Calculated properties

Crystal; System; Method; Remark; Result
amorphous In-Ga-Zn-O (In:Ga:Zn = 3:1:1); "In atom (bonded to 6 O; to 5 O without the defect; 3.15 Å from the defect) at interstitial H (charge -1; as a hydroxyl; nearest metals Zn at 2.3 Å, In at 2.4 Å, In at 2.5 Å, In at 3.0 Å and In at 3.2 Å)"; HSE06 on r2SCAN geometries; "such values missed their lab check, which had only other elements; a learned potential made the glass; it may ionize in a larger cell; metals trap two of the electrons, and in HSE06 such forms are almost never as stable as charge +1; the sign means little, as η is near 1"; quadrupole coupling C_Q of ¹¹⁵In 329 MHz
amorphous In-Ga-Zn oxide (In:Ga:Zn = 3:2:1); In atom (bonded to 5 O at 2.05 to 2.33 Å), defect-free, quenched sample 5; r2SCAN; "such values missed their lab check, which had only other elements; a learned potential made the glass"; "quadrupole coupling C_Q of ¹¹⁵In -315 MHz; field-gradient asymmetry η 0.16"
amorphous In-Ga mixed oxide with a molar In-to-Ga ratio of 1:1; In atom (bonded to 5 O at 2.04 to 2.25 Å), defect-free, quenched sample 8; HSE06 on r2SCAN geometries; "such values missed their lab check, which had only other elements; a learned potential made the glass"; quadrupole coupling C_Q of ¹¹⁵In 390 MHz
amorphous In-Zn mixed oxide with a molar In-to-Zn ratio of 2:1; "In atom (bonded to 5 O; 3.74 Å from the defect) at an O vacancy holding two H (charge 0; as two H on metals; the missing O was bonded to 1 In and 2 Zn; nearest metals Zn at 2.0 Å, In at 2.1 Å, Zn at 2.3 Å, In at 3.4 Å and In at 3.4 Å)"; HSE06 on r2SCAN geometries; "such values missed their lab check, which had only other elements; a learned potential made the glass"; quadrupole coupling C_Q of ¹¹⁵In -266 MHz